According to PBEsol+DMFT, Mn8N (Fm-3m) has a long-time d-shell moment in the paramagnet (maximum over sites) of 3.651 Bohr magnetons and a largest instantaneous d-shell magnetic moment of 3.785 Bohr magnetons.

According to PBEsol+DMFT, a neutral Te vacancy (site 3 of 4) in Mo3VTe8 (P-6m2) (36-atom cell) has a long-time d-shell moment in the paramagnet (maximum over sites) of 0.739 Bohr magnetons and a largest instantaneous d-shell magnetic moment of 1.974 Bohr magnetons.

According to PBEsol+DMFT, PdHf4 (I4/mmm) has a long-time d-shell moment in the paramagnet (maximum over sites) of 0.025 Bohr magnetons, a largest instantaneous d-shell magnetic moment of 0.794 Bohr magnetons and a quasiparticle mass renormalisation of 1.003.

According to PBEsol+DMFT, a (10-10)-oriented surface of Ga2Ni2YMg (P-3m1) (3.6 Å film) has a long-time d-shell moment in the paramagnet (maximum over sites) of 0.069 Bohr magnetons, a largest instantaneous d-shell magnetic moment of 0.950 Bohr magnetons and a quasiparticle mass renormalisation of 1.172.

According to PBEsol+DMFT, NiHf6Te2 (P31m) has a long-time d-shell moment in the paramagnet (maximum over sites) of 0.054 Bohr magnetons and a largest instantaneous d-shell magnetic moment of 1.072 Bohr magnetons.

At the PBEsol+DMFT level, the Au_Pt defect (next to 8 Pt and 4 W) in NiPt6W (P4/mmm) (1 in 24) shows a long-time d-shell moment in the paramagnet (maximum over sites) of 0.783 Bohr magnetons and a largest instantaneous d-shell magnetic moment of 1.045 Bohr magnetons.

At the PBEsol+DMFT level, Ti substituting for Zr (13-fold site) in Zr6FeSb2 (P-62m) (8.33% Ti) shows a long-time d-shell moment in the paramagnet (maximum over sites) of 0.390 Bohr magnetons and a largest instantaneous d-shell magnetic moment of 1.815 Bohr magnetons.

At the PBEsol+DMFT level, P substituting for O (site 4 of 5) in LiHFeAsO5 (P-1) (1 in 20) (remark: not the ground state) shows a long-time d-shell moment in the paramagnet (maximum over sites) of 4.737 Bohr magnetons and a largest instantaneous d-shell magnetic moment of 4.762 Bohr magnetons.

At the PBEsol+DMFT level, ZnNiIrY2 (Imm2) shows a long-time d-shell moment in the paramagnet (maximum over sites) of 0.038 Bohr magnetons, a largest instantaneous d-shell magnetic moment of 0.984 Bohr magnetons and a quasiparticle mass renormalisation of 1.056.

According to PBEsol+DMFT, RuBa2LiO6 (R-3m) has a long-time d-shell moment in the paramagnet (maximum over sites) of 0.633 Bohr magnetons and a largest instantaneous d-shell magnetic moment of 1.776 Bohr magnetons.

According to PBEsol+DMFT, GaZn8Ni6 (R-3) has a long-time d-shell moment in the paramagnet (maximum over sites) of 0.044 Bohr magnetons, a largest instantaneous d-shell magnetic moment of 0.896 Bohr magnetons and a quasiparticle mass renormalisation of 1.185.

At the PBEsol+DMFT level, the Pt_Ni defect (4-fold site) in MnNi3Y2Ge4 (C222) (1 in 9) (remark: not the ground state) shows a long-time d-shell moment in the paramagnet (maximum over sites) of 3.022 Bohr magnetons and a largest instantaneous d-shell magnetic moment of 3.306 Bohr magnetons.